| Formula | Method | Remark | Result |
|---|---|---|---|
| orthorhombic KO(110)/tetragonal CuGaS$_{2}$(101) interface | r2SCAN+rVV10 | - | W$_{sep}$ 0.925 J/m²; minimum interfacial distance 1.87 angstrom; interface dipole Δ -2.64 eV |
| NaCl-type TbAs(100)/fcc Cu(100) interface | r2SCAN+rVV10 | - | W$_{sep}$ 1.91 J/m²; minimum interfacial distance 2.53 angstrom; ΔΦ (TbAs relative to Cu) -0.640 eV |
| rhombohedral RbHoO$_{2}$(0001)/orthorhombic Tl$_{2}$BeF$_{4}$(100) interface | r2SCAN+rVV10 | - | W$_{sep}$ 1.05 J/m²; minimum interfacial distance 2.41 angstrom |
| hexagonal TaS$_{2}$(0001)/tetragonal NiSi$_{3}$P$_{4}$(101) interface | r2SCAN+rVV10 | this method failed a lab check: work of separation | W$_{sep}$ 0.644 J/m² |
| cubic PbTiO$_{3}$(100)/tetragonal HgCdTe$_{2}$(001) [zincblende (100)] interface | r2SCAN+rVV10 | - | W$_{sep}$ 0.416 J/m²; minimum interfacial distance 2.50 angstrom; interface dipole Δ -0.0465 eV |
| Fm-3m Au(111) on Pmc21 AlInN2(010) [wurtzite (10-10)], fit 2 | r2SCAN+rVV10 | this method failed a lab check: work of separation | W$_{sep}$ 1.74 J/m² |
| cubic BaF$_{2}$(110)/stannite-type Cu$_{2}$CdGeTe$_{4}$(110) interface | r2SCAN+rVV10 | - | W$_{sep}$ 0.453 J/m²; minimum interfacial distance 2.00 angstrom; interface dipole Δ -1.49 eV |
| Mo(110) on K-ended KMgF3(001) (cubic perovskite structure) | r2SCAN+rVV10 | this method failed a lab check: a work of adhesion's change between two substrates | W$_{sep}$ 0.300 J/m²; interfacial work of adhesion (bounded above by 2γ of the metal) 0.305 J/m²; angle of contact 155 degrees |
| tetragonal HgCdTe$_{2}$(001) [zincblende (100)]/tetragonal CdZnTe$_{2}$(100) [zincblende (110)] interface | r2SCAN+rVV10 | - | W$_{sep}$ 0.216 J/m²; minimum interfacial distance 2.85 angstrom; interface dipole Δ -0.152 eV |
| face-centered cubic Pt(100)/monoclinic AlGa$_{3}$N$_{4}$(010) [wurtzite (11-20)] interface | r2SCAN+rVV10 | this method failed a lab check: work of separation | W$_{sep}$ 2.68 J/m² |
| cubic TiRu(100)/cubic LuS(100) interface | r2SCAN+rVV10 | - | W$_{sep}$ 2.76 J/m²; minimum interfacial distance 2.36 angstrom; ΔΦ (TiRu relative to LuS) 1.56 eV |
| face-centered cubic Al(100)/tetragonal InGaP$_{2}$(001) [zincblende (100)] interface, fit 3 | r2SCAN+rVV10 | this method failed a lab check: work of separation | W$_{sep}$ 1.22 J/m² |
| TiO$_{2}$(101) (I4$_{1}$/amd)/tetragonal Ba$_{3}$SiO$_{5}$(110) interface | r2SCAN+rVV10 | - | W$_{sep}$ 1.61 J/m²; minimum interfacial distance 1.78 angstrom; interface dipole Δ 3.01 eV |
| orthorhombic PdF$_{4}$(100)/cubic MgAl$_{2}$O$_{4}$(111) interface | r2SCAN+rVV10 | - | W$_{sep}$ 2.99 J/m²; minimum interfacial distance 1.81 angstrom; interface dipole Δ 5.99 eV |
| CsCl-type VTc(111)/marcasite-type NiSb$_{2}$(010) interface, fit 4 | r2SCAN+rVV10 | - | W$_{sep}$ 3.45 J/m²; minimum interfacial distance 2.49 angstrom; ΔΦ (VTc relative to NiSb$_{2}$) -0.486 eV |
| W5Si3-type V$_{5}$Si$_{3}$(110)/B2 NdCd(110) interface | r2SCAN+rVV10 | - | W$_{sep}$ 2.70 J/m²; minimum interfacial distance 2.67 angstrom; ΔΦ (V$_{5}$Si$_{3}$ relative to NdCd) 0.625 eV |
| cubic VFeSb(110)/tetragonal PbTiO$_{3}$(100) interface | r2SCAN+rVV10 | - | W$_{sep}$ 1.63 J/m²; minimum interfacial distance 1.95 angstrom; interface dipole Δ 0.497 eV |
| trigonal Sb$_{2}$Te(0001)/tetragonal VNi$_{3}$(112) interface | r2SCAN+rVV10 | - | W$_{sep}$ 1.85 J/m²; minimum interfacial distance 2.51 angstrom; ΔΦ (Sb$_{2}$Te relative to VNi$_{3}$) -0.875 eV |
| Fm-3m HfO2(111) on P63/mmc MoTe2(0001) | r2SCAN+rVV10 | - | W$_{sep}$ 0.488 J/m²; minimum interfacial distance 3.42 angstrom; interface dipole Δ 0.494 eV |
| C2/m Al2O3(100) on Pmmm KAuO2(010) | r2SCAN+rVV10 | - | W$_{sep}$ 0.293 J/m²; minimum interfacial distance 2.95 angstrom; interface dipole Δ 0.607 eV |
| hexagonal BaAgSb(10$\bar{1}$2)/tetragonal SnO$_{2}$(100) interface | r2SCAN+rVV10 | - | W$_{sep}$ 1.21 J/m²; minimum interfacial distance 2.40 angstrom; interface dipole Δ -2.28 eV |
| cubic SrTiO$_{3}$(110)/tetragonal Bi$_{2}$O$_{2}$Se(103) interface | r2SCAN+rVV10 | - | W$_{sep}$ 1.18 J/m²; minimum interfacial distance 1.87 angstrom; interface dipole Δ -0.0509 eV |
| trigonal Ge$_{2}$Sb$_{2}$Te$_{5}$(0001)/α-Bi$_{2}$Ti$_{4}$O$_{11}$(100) interface | r2SCAN+rVV10 | - | W$_{sep}$ 0.177 J/m²; minimum interfacial distance 3.11 angstrom; interface dipole Δ -0.208 eV |
| tetragonal Sn(110)/rutile-type RuO$_{2}$(110) interface, fit 3 | r2SCAN+rVV10 | - | W$_{sep}$ 1.81 J/m²; minimum interfacial distance 2.01 angstrom; ΔΦ (Sn relative to RuO$_{2}$) -0.925 eV |